Calculated properties

KGaSiSeS3 (space group P1) | r2SCAN meta-GGA (remark: without LO-TO splitting) | ω$_{max}$(Γ) 514 1/cm
orthorhombic RhW (space group Pmma, #51) | WC | near-Fermi-level density of states (DOS, window half-width ≈ 0.2 eV) 0.726 states/eV per atom | Fermi-surface average of v$_{F}$ 5.263 10⁵ m/s
trigonal BiCaPO$_{6}$ (space group P312, #149) | r2SCAN meta-GGA (remark: doubtful) | directionally averaged hole effective mass (harmonic mean) 4.100 m0
zircon scandium vanadate | DFT (PBEsol) | wavenumber of the lowest-lying optical phonon at the Brillouin zone centre (negative if imaginary) 99.96 1/cm
PtAu3 (space group C2/m), -2.4% biaxial strain in the (001) plane | EAM (force field) (remark: without LO-TO splitting) | ω$_{max}$(Γ) 142 1/cm
cubic TaSnF$_{6}$ (space group Fm-3m, #225), on the lattice of FeTaF6 | vdW-DF-cx | near-Fermi-level density of states (DOS, window half-width ≈ 0.2 eV) 1.505 states/eV per atom
rhombohedral ordered Sn$_{0.2}$Ge$_{0.2}$Si$_{0.6}$ (space group R3m, #160) | vdW-DF3-opt1 | near-Fermi-level density of states (DOS, window half-width ≈ 0.2 eV) 0.070 states/eV per atom
hexagonal IrLaGe (space group P-6m2, #187) | PET-OMat-S (machine-learned potential) (remark: without LO-TO splitting) | ω$_{max}$(Γ) 212 1/cm
orthorhombic Al$_{10}$ReMn (space group Imm2, #44) | HSE06 hybrid DFT | bulk modulus K 136 GPa
Al4PAs2Sb (space group I-42m), +2% uniaxial strain along [100] | r2SCAN meta-GGA | calculated E$_{g}$^dir 1.446 eV
rhombohedral Zn$_{4}$CdS$_{3}$Te$_{2}$ (space group R3m, #160), at 4 GPa | r2SCAN meta-GGA (remark: without LO-TO splitting) | ω$_{max}$(Γ) 355 1/cm
rhombohedral AlInS$_{3}$ (space group R3c, #161) | B3LYP | calculated E$_{g}$^dir 3.001 eV
rhombohedral Al$_{9}$LaSr$_{2}$ (space group R-3m, #166) | DFT (PBEsol) | near-Fermi-level density of states (DOS, window half-width ≈ 0.4 eV) 0.470 states/eV per atom | VRH shear modulus G 39.50 GPa | modulus of elasticity (Hill average) 97.88 GPa | second-order elastic constant C$_{11}$ 115.1 GPa | second-order elastic constant C$_{12}$ 36.63 GPa | second-order elastic constant C$_{13}$ 34.04 GPa
hexagonal LiIrNb (space group P-62m, #189) | DFT (PBEsol) (remark: without LO-TO splitting) | ω$_{max}$(Γ) 510 1/cm
VWCuPt (space group Pmmm) | BEEF-vdW (remark: without LO-TO splitting) | ω$_{max}$(Γ) 229 1/cm
orthorhombic GaAg$_{2}$MgBa (space group Imm2, #44) | r2SCAN meta-GGA | enthalpy of formation -0.3 eV/atom